According to a fit to the RPA's screening (on r2SCAN's bands), Ga4 Ge1 Sb2 Se1 (I-42m, no. 121) has a reciprocal screening length of 1.16 Å⁻¹.